Q: What does r²SCAN give for CaMg6ZnO8 [P4/mmm] (at 300 K)?
A: The 50% thermal conductivity accumulation frequency is 70 1/cm and the 90% thermal conductivity accumulation frequency is 322 1/cm.